Computed values

compound, case, theory, remark, thermodynamic charge-state transition energy (+2/+1) from the valence band top of In0.5Ga0.5As [eV]
regular As-As bond with added H near the interface of Al2O3 on As-terminated In0.5Ga0.5As(001), "1.2 Å into the In0.5Ga0.5As from its upper (001) interface with Al2O3, arsenic-terminated (interface 1)", HISS, one site in one model; one charge is only metastable; includes a wider rearrangement of the stack; the same calculation in HSE06 missed its lab check, -0.79